Computed values

DFT-r2SCAN run on Mn4Co3Rh (I4/mmm, no. 139) finished: ε2^inter(0.5 eV) = 62, ε2^inter(0.75 eV) = 28, ε2^inter(1 eV) = 20, ε2^inter(1.25 eV) = 15, ε2^inter(1.5 eV) = 11, ε2^inter(2 eV) = 17
DFT-r2SCAN run on YP5 (yttrium pentaphosphide) (P21/m, no. 11) finished: dE_g/dP = -19.3 meV/GPa, theoretical ∂Eg/∂(ln V) = 1.30 eV, theoretical derivative of the smallest direct gap with respect to ln V = 0.80 eV, bulk modulus = 67.5 GPa
r2SCAN+rVV10 shifted to the HSE06 gap run on K2NaYCl6 (P21/c, no. 14) finished: direct-transition absorption onset at α = 1 × 10⁴ cm⁻¹ = 6.89 eV, theoretical offset of the absorption onset above the band gap = 0.03 eV, direct-transition absorption onset at α = 10 × 10⁴ cm⁻¹ = 6.97 eV, direct optical absorption coefficient α at λ = 589 nm = 0.00 per μm, maximum theoretical PV efficiency for a 0.5-micrometer-thick absorber (direct absorption only) = 0.0 %
DFT-r2SCAN run on gruzdevite (Cu6Hg3Sb4S12) finished: C11 = 97.9 GPa, C12 = 43.6 GPa, C13 = 36.1 GPa, C33 = 99.8 GPa, C44 = 20.9 GPa, C14 = -6.0 GPa
r2SCAN+U run on NaSrPuCl6 (P-31c) finished: opposite-spin valence band edge below the VBM = 1.75 eV, onset of opposite-spin states above the bottom of the conduction band = 1.67 eV
DFT-r2SCAN run on CsLiZrS3 (Cmcm, no. 63) finished: conduction-band density-of-states effective mass = 1.7 m_0, effective conduction band density of states (300 K) = 5.7e+19 cm^-3, splitting between the lowest and second-lowest conduction bands = 0.90 eV, hole mass = 0.66 m_0, valence-band density-of-states effective mass = 1.2 m_0, effective density of states at the valence band edge at room temperature = 3.2e+19 cm^-3
r2SCAN+rVV10 run on Hg3Te2S (Cmc21, no. 36) finished: DOS at EF = 0.004 per eV per atom
DFT-r2SCAN run on GaAl2CrS6 (C2/c) finished: B/G ratio = 1.93, speed of sound (longitudinal) = 6.65 km s⁻¹, vt = 3.68 km s⁻¹, average sound speed v_avg = 4.10 km s⁻¹, Debye temperature θD = 457 K, minimum lattice thermal conductivity κ_min = 1.1 W m-1 K-1
DFT-r2SCAN run on Y6Pd13Al4 (Im-3m) finished: reflectivity at 450 nm = 46 %, reflectivity at 550 nm = 48 %, reflectivity at 633 nm = 56 %, reflectivity at 650 nm = 57 %
DFT-r2SCAN run on Y2Rh3Ga9 (Cmcm) finished: plasma frequency = 3.32 eV, Fermi-surface rms average of vF = 5.05 ×10⁵ m/s, ρ0 × λ = 24.2 ×10⁻¹⁶ Ω m², ωp,min = 2.55 eV, max. plasma freq. = 3.69 eV, figure of merit ρλ along the optimal transport axis = 20.0 ×10⁻¹⁶ Ω m²
r2SCAN+rVV10 run on C3H11AlOSi (C2/c, no. 15) finished: average Bader volume of Al = 4.5 Å³, average Bader volume of H = 8.7 Å³, average Bader volume of Si = 4.0 Å³, average Bader volume of C = 14.4 Å³, average Bader volume of O = 16.2 Å³
r2SCAN+rVV10 shifted to the HSE06 gap run on SrMgSnSe4 (Fdd2, no. 43) finished: RI at 589 nm (along a) = 2.52, n (E ∥ b, λ = 589 nm) = 2.50, refractive index nc at 589 nm = 2.75
DFT-r2SCAN run on Rb2Cu3PdF12 (R-3m, no. 166) finished: mn* parallel to the (001) plane = 8.0 m_0, electron effective mass along the c axis = 8.8 m_0
DFT-r2SCAN run on ordered LiHg0.2Cd0.8 (P4/mmm, no. 123) finished: unscreened intraband plasma energy = 7.76 eV, lowest plasmon frequency = 8.58 eV, −Re(ε)/Im(ε) at a wavelength of 633 nm = 1.5, αs (opaque sample) = 17 %, luminous transmittance of a 10 nm thick film = 24 %, hyperbolic bandwidth = 0.00 eV
r2SCAN+rVV10 run on CsZnI3 (Cmc21) finished: conduction-band density-of-states effective mass = 0.49 m_0, effective conduction band density of states (300 K) = 8.6e+18 cm^-3, splitting between the lowest and second-lowest conduction bands = 0.00 eV, hole mass = 1.7 m_0, valence-band density-of-states effective mass = 2.0 m_0, effective density of states at the valence band edge at room temperature = 7e+19 cm^-3
DFT-r2SCAN run on Cu6Zn5Al (Cmmm, no. 65) finished: Cu 3d partial density of states at the Fermi level per eV per Cu atom = 0.062, Zn 3d partial density of states at the Fermi level per eV per Zn atom = 0.007, Al 3p partial density of states at the Fermi level per eV per Al atom = 0.34